Computed values

PBEsol run on intragranular diffusion of F in bulk Rh (remark: the same calculation in r2SCAN missed its lab check) finished: Q (formation + migration) = 2.47 eV
RPBE run on S diffusion along the Σ7 (21-30)[0001] symmetric tilt grain boundary in hcp Ru (remark: the same calculation in r2SCAN missed its lab check; may depend on the cell's width) finished: diffusion activation energy along [4-510], including any defect formation = 3.10 eV, minimum activation energy over directions, referenced to bulk diffusion = -1.64 eV, minimum Qgb plus segregation energy, relative to lattice diffusion = -3.88 eV